[r2SCAN meta-GGA] P on Si's site with added H near the HfO2/SiO2/Si0.75Ge0.25(001) interface, with Si0.75Ge0.25 strained to Si, 2.1 Å below interface 1 on the Si0.75Ge0.25 side, top SiO2/Si0.75Ge0.25(001) interface (remark: one site in one model; one charge is only metastable; includes a wider rearrangement of the stack; its depth differs with its charge; the same calculation in HSE06 missed its lab check): thermodynamic charge transition level ε(+1/0) referenced to the Si0.75Ge0.25 valence band maximum = -0.93 eV
[TASK] N on Si's site near the interface of SiO2 on Si0.75Ge0.25(001) strained to Si, 3.8 angstroms inside the Si0.75Ge0.25 from interface 1 (remark: one site in one model; the same calculation in HSE06 missed its lab check): thermodynamic charge transition level ε(0/-1) referenced to the Si0.75Ge0.25 valence band maximum = 0.26 eV
[TASK] S on Si's site near the interface of pseudomorphic Si0.75Ge0.25 on Si(001), depth 2.1 Å in Si0.75Ge0.25 from interface 1, 4 Si nearest neighbours (remark: one site in one model; the same calculation in HSE06 missed its lab check): thermodynamic charge transition level ε(+2/+1) referenced to the Si0.75Ge0.25 valence band maximum = 0.05 eV, thermodynamic charge transition level ε(+1/0) referenced to the Si0.75Ge0.25 valence band maximum = 0.64 eV